Calculated properties

1. Ga2Al2NP3 (space group Cm): HSE06 calculated band gap 0.37 eV
2. KAgSe (space group P4/nmm), (100) face, 17.8 Å slab: HSE06 calculated band gap 1.34 eV
3. Mg5AgSn4 (space group P4/mmm): HSE06 calculated band gap 0.00 eV
4. ZnCu2Al2Te6 (space group P1): LDA calculated band gap 0.00 eV